Computed values

BaSiB2O6 (No. 14)
functional: DFT (r2SCAN)
D_calc: 4.11 g cm⁻³
energy above the lowest-energy combination of other phases: 18 meV/atom
E_coh: 6.57 eV per atom

La2NiSb2 (P63/mmc)
functional: DFT (r2SCAN)
D_calc: 6.84 g cm⁻³
energy above the lowest-energy combination of other phases: 51 meV/atom
E_coh: 4.70 eV per atom
total DOS at the Fermi energy: 0.16 per eV per atom

NaVO3 (R3c)
functional: DFT (r2SCAN)
D_calc: 3.78 g cm⁻³
energy above the lowest-energy combination of other phases: 64 meV/atom
E_coh: 5.29 eV per atom
experimental value: NaVO3 (β, metamunirite, Pnma): density = 2.92 g/cm³ (calculated from unit cell, X-ray)

Na5V3O8 (P1)
functional: DFT (r2SCAN)
D_calc: 3.86 g cm⁻³
energy above the lowest-energy combination of other phases: 85 meV/atom
E_coh: 4.91 eV per atom

Zn7Mn2O9 (Cm)
functional: r2SCAN+U
D_calc: 5.40 g cm⁻³
energy above the lowest-energy combination of other phases: 14 meV/atom

LiOsB (No. 70)
functional: DFT (r2SCAN)
D_calc: 9.40 g cm⁻³
energy above the lowest-energy combination of other phases: -6 meV/atom
E_coh: 5.48 eV per atom
total DOS at the Fermi energy: 0.34 per eV per atom

WO2Br2 (No. 9)
functional: vdW-DF3-opt2
D_calc: 5.60 g cm⁻³
energy above the lowest-energy combination of other phases: -27 meV/atom

4H-BaCrO3
functional: DFT (r2SCAN)
D_calc: 6.16 g cm⁻³
E_coh: 5.45 eV per atom
total DOS at the Fermi energy: 0.64 per eV per atom

cubic RbCdF3 (No. 221)
functional: DFT (r2SCAN)
D_calc: 4.92 g cm⁻³
energy above the lowest-energy combination of other phases: -29 meV/atom
E_coh: 3.60 eV per atom
experimental value: density = 4.971 g/cm³ (perovskite (cubic), 298 K, X-ray)

Pd2ZrF8 (I422), no spin
functional: DFT (r2SCAN)
D_calc: 5.08 g cm⁻³
E_coh: 4.40 eV per atom

K2PbO3 (No. 36)
functional: DFT (r2SCAN)
D_calc: 4.98 g cm⁻³
energy above the lowest-energy combination of other phases: 29 meV/atom
E_coh: 3.55 eV per atom

K2S3O10 (No. 5)
functional: DFT (r2SCAN)
D_calc: 2.37 g cm⁻³
E_coh: 4.20 eV per atom

LaOs3Si2 (No. 191)
functional: DFT (r2SCAN)
D_calc: 12.51 g cm⁻³
energy above the lowest-energy combination of other phases: 234 meV/atom
E_coh: 6.67 eV per atom
total DOS at the Fermi energy: 0.38 per eV per atom

Sr2AlNbN4 (No. 99)
functional: DFT (r2SCAN)
D_calc: 4.96 g cm⁻³
energy above the lowest-energy combination of other phases: 132 meV/atom
E_coh: 5.34 eV per atom

SnGe2P4 (No. 82)
functional: DFT (r2SCAN)
D_calc: 4.12 g cm⁻³
energy above the lowest-energy combination of other phases: 62 meV/atom
E_coh: 3.48 eV per atom

RuTcBr2Cl4 (C2/m)
functional: r2SCAN+rVV10
D_calc: 4.21 g cm⁻³
energy above the lowest-energy combination of other phases: 2 meV/atom
E_coh: 3.48 eV per atom

NiMnOF2 (P-1)
functional: r2SCAN+U
D_calc: 4.76 g cm⁻³
energy above the lowest-energy combination of other phases: 131 meV/atom

Ra2NdBiO6 (R-3m)
functional: DFT (r2SCAN)
D_calc: 8.18 g cm⁻³
energy above the lowest-energy combination of other phases: 126 meV/atom

P4TeS4 (No. 2)
functional: r2SCAN+D4
D_calc: 2.66 g cm⁻³

LiCr2O4 (No. 74)
functional: DFT (r2SCAN)
D_calc: 4.73 g cm⁻³
E_coh: 5.08 eV per atom
total DOS at the Fermi energy: 0.385 per eV per atom

Mn6Fe3Ga (No. 109)
functional: DFT (r2SCAN)
D_calc: 7.00 g cm⁻³
energy above the lowest-energy combination of other phases: 47 meV/atom
E_coh: 3.64 eV per atom
total DOS at the Fermi energy: 0.59 per eV per atom

Dion–Jacobson CsNdTa2O7 (No. 123)
functional: DFT (r2SCAN)
D_calc: 7.27 g cm⁻³
energy above the lowest-energy combination of other phases: 27 meV/atom

α′-NaV2O5
functional: DFT (r2SCAN)
D_calc: 3.51 g cm⁻³
energy above the lowest-energy combination of other phases: -17 meV/atom
E_coh: 5.65 eV per atom
experimental value: NaV2O5 (α', Pmn21): density = 3.42 g/cm³ (directly measured density)

CsAuF4 (No. 71)
functional: DFT (r2SCAN)
D_calc: 5.94 g cm⁻³
energy above the lowest-energy combination of other phases: -101 meV/atom
E_coh: 3.24 eV per atom

SrIn2P2 (No. 194)
functional: DFT (r2SCAN)
D_calc: 4.77 g cm⁻³
energy above the lowest-energy combination of other phases: -72 meV/atom
E_coh: 3.46 eV per atom

NiSiF6 (No. 148)
functional: r2SCAN+U
D_calc: 3.86 g cm⁻³
energy above the lowest-energy combination of other phases: -25 meV/atom

NaSiH3 (R3m)
functional: DFT-PBE
D_calc: 0.97 g cm⁻³
E_coh: 2.51 eV per atom

Cs2RbCrO4 (No. 59)
functional: r2SCAN+U
D_calc: 4.31 g cm⁻³
energy above the lowest-energy combination of other phases: 15 meV/atom

BaMnSi (No. 129)
functional: DFT (r2SCAN)
D_calc: 4.65 g cm⁻³
energy above the lowest-energy combination of other phases: -30 meV/atom
E_coh: 3.73 eV per atom
total DOS at the Fermi energy: 0.13 per eV per atom

Bi2TeO6 (No. 64)
functional: DFT (r2SCAN)
D_calc: 8.81 g cm⁻³
E_coh: 3.91 eV per atom

La2IrI2 (R-3m)
functional: r2SCAN+rVV10
D_calc: 6.97 g cm⁻³
energy above the lowest-energy combination of other phases: 57 meV/atom
E_coh: 5.11 eV per atom
total DOS at the Fermi energy: 0.62 per eV per atom

MnPdF6 (No. 163)
functional: r2SCAN+U
D_calc: 4.53 g cm⁻³
energy above the lowest-energy combination of other phases: 45 meV/atom